According to r2SCAN+rVV10, hexagonal YGa2(0001)/tetragonal FePt(100), fit 2 has a work of separation of 4.43 J/m², a shortest film–substrate distance of 2.80 Å and a contact potential Vc of -1.11 eV.
At the r2SCAN+rVV10 level, I4/mmm In(001) on Cmc21 WP2(010) shows a work of separation of 1.42 J/m², a shortest film–substrate distance of 2.77 Å and a contact potential Vc of -1.14 eV.
According to r2SCAN+rVV10, monoclinic BiO2(001)/rhombohedral MgAl2Se4(0001), fit 2 has a work of separation of 0.544 J/m², a shortest film–substrate distance of 1.73 Å and an interfacial dipole of 1.11 eV.
According to r2SCAN+rVV10, hexagonal SrAg5(10-10)/trigonal CaMg2N2(0001) (remark: this method failed a lab check: work of separation) has a work of separation of 0.982 J/m².
At the r2SCAN+rVV10 level, Im-3m V(110) on I4/mcm Fe2B(101), fit 2 shows a work of separation of 5.13 J/m², a shortest film–substrate distance of 2.22 Å and a contact potential Vc of 0.728 eV.
At the r2SCAN+rVV10 level, Fm-3m Pb(100) on Pm-3m KZnF3(100), fit 2 (remark: this method failed a lab check: work of separation) shows a work of separation of 0.485 J/m².
According to r2SCAN+rVV10, cubic Ge(100)/cubic NaCl(100) has a work of separation of 0.347 J/m², a shortest film–substrate distance of 2.97 Å and an interfacial dipole of 1.48 eV.
According to r2SCAN+rVV10, cubic MgSe(100)/cubic Ca3SnO(110) has a work of separation of 0.699 J/m², a shortest film–substrate distance of 2.76 Å and an interfacial dipole of 0.328 eV.
According to r2SCAN+rVV10, P-6m2 WN(0001) on P4/mmm TaRu(110), fit 3 has a work of separation of 6.27 J/m², a shortest film–substrate distance of 2.45 Å and a contact potential Vc of 0.515 eV.
According to r2SCAN+rVV10, tetragonal K2MgH4(001)/cubic InP(110) has a work of separation of 0.529 J/m², a shortest film–substrate distance of 1.82 Å and an interfacial dipole of -3.16 eV.
At the r2SCAN+rVV10 level, Cmcm LaRh(111) on Imma BaAg2(011) shows a work of separation of 1.30 J/m², a shortest film–substrate distance of 2.78 Å and a contact potential Vc of 1.08 eV.
At the r2SCAN+rVV10 level, tetragonal LiOH(001)/Nowotny–Juza LiZnN(110), fit 2 shows a work of separation of 0.685 J/m², a shortest film–substrate distance of 1.52 Å and an interfacial dipole of -2.19 eV.
According to r2SCAN+rVV10, Fm-3m Al(111) on I4/mcm Ta5Ge3(101) has a work of separation of 3.08 J/m², a shortest film–substrate distance of 2.60 Å and a contact potential Vc of 0.242 eV.
According to r2SCAN+rVV10, P-3m1 ZrTe2(0001) on Fd-3m TiW(111) [bcc (111)] has a work of separation of 1.98 J/m², a shortest film–substrate distance of 2.79 Å and a contact potential Vc of 1.49 eV.
At the r2SCAN+rVV10 level, h-YInO3(10-10)/B3 BeTe(100), fit 2 shows a work of separation of 1.50 J/m², a shortest film–substrate distance of 1.48 Å and an interfacial dipole of -2.08 eV.
At the r2SCAN+rVV10 level, γ-KNO3(11-20)/trigonal CaMg2Sb2(0001) shows a work of separation of 0.513 J/m², a shortest film–substrate distance of 2.09 Å and an interfacial dipole of -1.04 eV.
At the r2SCAN+rVV10 level, Cu(111) on TeO2(100) (paratellurite structure) (remark: this method failed a lab check: a work of adhesion's change between two substrates) shows a work of separation of 0.610 J/m², a min(W_sep, 2γ_metal) of 0.606 J/m² and a contact angle of 132 °.
According to r2SCAN+rVV10, fcc Cu(100)/scheelite-type SrZnF4(001) (remark: this method failed a lab check: work of separation) has a work of separation of 0.580 J/m².
At the r2SCAN+rVV10 level, R-3 Mo3Te4(01-12) on Fm-3m Cu(110), fit 2 shows a work of separation of 1.23 J/m², a shortest film–substrate distance of 2.47 Å and a contact potential Vc of 0.712 eV.
According to r2SCAN+rVV10, bct In(101)/monoclinic ScAl3N4(010) [wurtzite (11-20)] (remark: this method failed a lab check: work of separation) has a work of separation of 0.963 J/m².
At the r2SCAN+rVV10 level, monoclinic Sr2B2O5(001)/orthorhombic YAlO3(001) shows a work of separation of 1.59 J/m², a shortest film–substrate distance of 2.24 Å and an interfacial dipole of -1.82 eV.
At the r2SCAN+rVV10 level, orthorhombic Y4C5(110)/body-centered cubic W(100) shows a work of separation of 3.36 J/m², a shortest film–substrate distance of 2.00 Å and a contact potential Vc of -0.733 eV.
According to r2SCAN+rVV10, tetragonal SrGa4(112)/3C-Ag(100) has a work of separation of 1.58 J/m², a shortest film–substrate distance of 2.59 Å and a contact potential Vc of -0.487 eV.
According to r2SCAN+rVV10, cubic MgSe(100)/hexagonal Si3N4(10-10) has a work of separation of 1.62 J/m², a shortest film–substrate distance of 2.00 Å and an interfacial dipole of -1.22 eV.